Simulation summary

1. beta-silicon nitride in P63/m, hexagonal, Ge–Ge defect pair (Ge_Si–Ge_Si), charge -1, spin 1/2, about C1 symmetry, nucleus: Si with 4 N at 1.70 to 1.75 Å, 3.15 Å from the atom with the most spin: DD-PBE0 on HSE06 geometries (remark: this charge is never the stable one) spin density integrated over the atom's Voronoi cell 0.007 electrons
2. gaseous BF3(SMe2), name: (dimethyl sulfide)trifluoroboron: binary-encounter-Bethe (BEB) theory on G0W0 levels//ωB97X-D3(BJ) (remark: not checked against measurements) 100 eV total electron ionisation (EI) cross-section 14.0 Å², 200 eV total electron ionisation (EI) cross-section 11.9 Å², 500 eV total electron ionisation (EI) cross-section 7.35 Å², 1000 eV total electron ionisation (EI) cross-section 4.56 Å²
3. reaction Rh(MeCp)(chd)* → Rh(MeCp)* + chd* on Rh(211) precovered with 11.2 H per nm², 1.78 nm² cell, chd: 1,3-cyclohexadiene: optB88-vdW//rev-vdW-DF2 (remark: the same calculation in rev-vdW-DF2 missed its lab check on clean surfaces' barriers; DFT didn't follow the whole path; an earlier saddle may be higher; the clean surface's value is doubtful; it binds differently on the clean surface) ETS(covered) − ETS(clean), both relative to the gas phase 1.68 eV
4. amorphous In-Ga-Zn-O (In:Ga:Zn = 5:1:3), O atom (bonded to 2 In and 1 Zn; 3.59 Å from the defect) at an O vacancy holding two H (charge +2; as one H on metal and a hydroxyl; the missing O was bonded to 2 In and 2 Zn; nearest metals In at 1.9 Å, Zn at 2.1 Å, Zn at 2.2 Å, In at 2.6 Å and Zn at 3.7 Å): LAK on r2SCAN geometries (remark: such values missed their lab check; a learned potential made the glass) ¹⁷O C_Q 4.34 MHz
5. the reaction Al(CH3CH(CH2)CH3)(acac)* → Al(CH3CH(CH2)CH3)* + acac* on Al-terminated NiAl(100), acac: acetylacetonate: optB88-vdW//rev-vdW-DF2 (remark: this method puts whole depositions too far uphill) reaction energy for separately adsorbed reactants and products 0.06 eV
6. H interstitial in amorphous In-Mg-O (In:Mg = 5:1), site-averaged, EF at the CBM, relative to ½H2: HISS (remark: a learned potential made the glass; not checked against measurements; some of its traps are shallow in r2SCAN, and may ionise in a larger cell) E_form, charge state -1 0.76 eV
7. clean ZnO(10-10) surface (wurtzite, B4), reaction Ti(OiPr)4 → Ti(OiPr)3* + OiPr* (dissociative adsorption), periodic surface cell, 1.34 nm²: HSE06-D3(BJ)//r2SCAN+rVV10 (remark: not checked against measurements) adsorption energy of the reactant before it reacts (negative values mean binding) -3.77 eV, energy of reaction, from isolated reactants to product -2.93 eV, product energy referenced to the separated reactants, at the energetically preferred site found -3.50 eV
8. freestanding (010)-oriented ZrO2 thin film 6 cation layers thick, cut from the ferroelectric orthorhombic Pca2_1 phase, polar axis along c, 2×1 supercell, clean surfaces, 1 Sr substituting for Zr in the second cation layer, 1 O vacancy, both per 54 Å² supercell: LDA on r2SCAN+rVV10 geometries (remark: the same calculation in r2SCAN+rVV10 missed its lab check; includes a rearrangement of a face with the dopants in the middle) E_seg relative to the middle of the film (negative means favorable) 0.410 eV per Sr
9. amorphous ternary oxide containing indium and zinc in a mole ratio of 1 to 1, O atom (bonded to 3 In; to 4 In without the defect; 2.16 Å from the defect) at an O vacancy holding one H (charge +1; as H on metal; the missing O was bonded to 3 In; nearest metals In at 1.9 Å, In at 2.3 Å, In at 2.6 Å, Zn at 3.3 Å and Zn at 3.3 Å): LAK on r2SCAN geometries (remark: such values missed their lab check; a learned potential made the glass; includes a lasting rearrangement of the glass) ¹⁷O C_Q 5.73 MHz
10. gaseous BMe2(hfac), name: (hexafluoroacetylacetonato)dimethylborane: binary-encounter-Bethe (BEB) theory on Hartree-Fock orbitals with an ωB97M-V threshold (remark: not checked against measurements) 70 eV total electron ionisation (EI) cross-section 20.6 Å², 100 eV total electron ionisation (EI) cross-section 21.6 Å², 200 eV total electron ionisation (EI) cross-section 19.0 Å², 500 eV total electron ionisation (EI) cross-section 12.2 Å², 1000 eV total electron ionisation (EI) cross-section 7.66 Å²
11. a single Au adatom on monolayer WSe2 under 3% of biaxial tension: transition-state theory on rev-vdW-DF2 with r2SCAN+rVV10's prefactor (remark: the same calculation in r2SCAN+rVV10 missed its lab check on barriers; only a scale, as the barrier is under 3 kT) single-path hopping rate in the most favourable direction at 25 °C 7.2e+10 s⁻¹, single-path hopping rate in the most favourable direction at 100 °C 1e+11 s⁻¹, single-path hopping rate in the most favourable direction at 250 °C 1.5e+11 s⁻¹, single-path hopping rate in the most favourable direction at 400 °C 1.9e+11 s⁻¹
12. the gas-phase protolysis SiFI3 + HI → SiI4 + HF: ωB97X-D3(BJ) Si–F bond distance (reacting bond, first reactant) 1.59 Å, Mayer bond order of the reacting Si-F bond in the first reactant 1.19, Si Hirshfeld charge (first reactant) 0.27 e, H–I interatomic distance for the bond undergoing reaction in the second reactant 1.61 Å, H-I Mayer BO (reacting bond, reactant 2) 0.99
13. amorphous In-Ga-Zn-O (In:Ga:Zn = 1:3:6), O atom (bonded to 1 In, 1 Ga and 1 Zn at 1.85 to 2.24 Å), quenched, defect-free, sample ID 6: r²SCAN (remark: such values missed their lab check; a learned potential made the glass) ¹⁷O C_Q 5.56 MHz, EFG asymmetry parameter η 0.12
14. fivefold-coordinated site on ScF3(100), reaction Sc(NH2)* + 2 F* → Sc vacancy + ScF2(NH2)(g) at a top Sc atom (originally bonded to 5 F), 1.62 nm^2 surface supercell: r2SCAN+rVV10 (remark: not checked against measurements; includes a rearrangement of the surface; the vacancy's form may be peculiar to r2SCAN+rVV10) E_des(etch product) 5.68 eV
15. ordered AlSb0.75As0.25 in P-43m, cubic, interstitial Ni atom, atomically ordered alloy, each species in equilibrium with its pure elemental phase: HSE06 (remark: a lower state may be missing; a hybrid suits this metal reservoir poorly; not checked against measurements) ΔHf (EF = E_VBM + Eg/2) 0.85 eV, thermodynamically stable charge state at EF = E_VBM + Eg/2 1 e, defect formation energy ΔHD,q (q = +1, EF = EV) 0.14 eV, defect formation energy ΔHD,q (q = 0, EF = EV) 0.88 eV
16. monoclinic HfO2 in P21/c, Si on Hf's site next to W on Hf's site, charge +1, spin 1/2, about C1 symmetry, nucleus: O with 1 W at 1.99 Å and 2 Hf at 2.10 to 2.14 Å, 1.99 Å from the atom with the most spin: HSE06 oxygen-17 hyperfine interaction tensor eigenvalue closest to zero 6.68 MHz, ¹⁷O A-tensor eigenvalue of intermediate magnitude 9.08 MHz, principal component of A(¹⁷O) with the largest absolute value -10.0 MHz, core-polarization contribution to the ¹⁷O isotropic hyperfine coupling constant 2.74 MHz
17. otherwise passivated Si(001)-(2×1):H surface, reaction F* + H* → HF(g) (recombinative desorption) at facing atoms of two dimer rows (Si-F and Si-H), slab area 2.36 nm² per cell: r2SCAN+rVV10 (remark: its k-points omit Γ, so the gap may be too wide) energy of the slab's highest occupied state with respect to vacuum prior to reaction -5.47 eV, lowest unoccupied orbital energy of the unreacted slab on the vacuum scale -3.51 eV, vacuum-aligned highest occupied eigenvalue of the slab in the final state without any gas-phase product -5.12 eV
18. amorphous ternary oxide containing indium and zinc in a mole ratio of 2 to 1, O atom (neighbours Zn at 2.02 Å (which has 4 O), In at 2.15 Å (6 O), Zn at 2.16 Å (4 O), In at 2.26 Å (6 O); 3.03 Å from the defect) at interstitial H (charge -1; as H on metal; nearest metals Zn at 1.6 Å, Zn at 2.2 Å, Zn at 2.7 Å, In at 2.8 Å and Zn at 3.0 Å): HSE06 ΔSCF on r2SCAN geometries (remark: not checked against measurements; a learned potential made the glass; usually not the lowest form at this charge; includes a lasting rearrangement of the glass; without the cell's charged background, about 0.2 eV higher per unit of positive charge) O 1s binding energy relative to the average for oxygen in the defect-free film -0.27 eV
19. amorphous In-Zn oxide (In:Zn = 1:5), O atom (bonded to 2 In and 2 Zn at 2.03 to 2.17 Å), defect-free, quenched sample 4: r²SCAN (remark: such values missed their lab check; a learned potential made the glass) ¹⁷O C_Q 2.64 MHz, EFG asymmetry parameter η 0.69
20. gaseous PtCl2(tmeda)⁻, doublet, in loosely held pieces, anion of: dichloro(tetramethylethylenediamine)platinum: ωB97X-D3(BJ) Hirshfeld atomic charge of Pt -0.04 e, Hirshfeld partial charge on each chlorine atom -0.40 e, Hirshfeld ρs(Pt) 0.81, integrated spin density on each Cl atom (Hirshfeld partitioning) 0.10
21. ZrF4(100) in the β phase, ligand transfer F* + SiFCl3 → Cl* + SiF2Cl2, which hands Cl to a top Zr atom (originally bonded to 6 F), 1.54 nm^2 surface supercell: ωB97M-V//r2SCAN+rVV10 (remark: r2SCAN+rVV10 missed its lab check on barriers) barrier height measured from the adsorbed state 0.93 eV, energy of the transition state relative to the isolated reactants 0.19 eV, activation energy of the reverse reaction, measured from the adsorbed products 0.83 eV, overall barrier including desorption (largest rise from any state to a later one) 0.93 eV
22. HfO2 on (001)-oriented Si, O atom (bonded to 3 Hf at 2.04 to 2.07 Å; 2.6 Å from the defect's centre; 3.6 Å into the amorphous HfO2 from the interface) at an O vacancy (charge 0; 5.3 Å into the amorphous HfO2 from the interface) in a stack: r2SCAN ΔSCF on HSE06 geometries (remark: atoms' shifts narrowly missed their lab check; one small model of the interface) defect-induced shift in the O 1s binding energy of the same atom 0.05 eV
23. 4H-silicon carbide in P63mc, hexagonal, vacancy–Sc defect pair (V_C–Sc_Si), 4H polytype, charge -1, on the C site with 4 Si at 1.88 to 1.90 Å and the Si site with 4 C at 1.88 to 1.89 Å, atom: C with 3 Si at 1.82 to 1.84 Å and 1 Sc at 2.15 Å, 2.1 Å from the defect: PBEsol ΔSCF on r2SCAN geometries (remark: such values missed their lab check; the ground state's spin is unsure) C 1s core-level shift relative to the same site in the perfect crystal -1.28 eV, ΔEB(C 1s) relative to the perfect-crystal C site average -1.31 eV
24. W(110), with half a layer of O in threefold hollows (2×1), after adsorbing 3.5 Cl per nm², reaction 1/2 Cl2(g) → Cl(surface), 1.13 nm² cell: rev-vdW-DF2//r2SCAN+rVV10 (remark: r2SCAN+rVV10 missed its lab check) integral reaction energy at this coverage, averaged from zero coverage -2.37 eV